According to rev-vdW-DF2, the band of the Si-O stretch of OH bonded to Si (mixed with the bend of OH bonded to Si; motion of the slab's own bonds; the higher in wavenumber of 2 such; one mode per cell) at the reacting site before the step O-SiHCl2* + H2O → O-SiHCl(OH)* + HCl (earlier: SiHCl3 binds at O-H and loses Cl as HCl) on a-SiO$_2$ with 4.1 surface OH sites per nm² (simulation cell of 1.5 nm²) (remark: such values missed their lab check in r2SCAN+rVV10; one small patch, and a learned potential made the glass) has a harmonic frequency ω of 1042 cm⁻¹.